Calculated properties

| crystal | space group | case | theory | E_coh [eV per atom] |
|---|---|---|---|---|
| livingstonite (HgSb4S8) | - | - | r²SCAN | 2.90 |
| C15 HfCo2 | - | r2SCAN-optimized structure | RPA | 5.19 |
| Cs2Ag2TiS4 | P4_2/mcm | - | r²SCAN+rVV10 | 3.99 |
| RbBa2P5O15 | Pc | - | r²SCAN+rVV10 | 5.57 |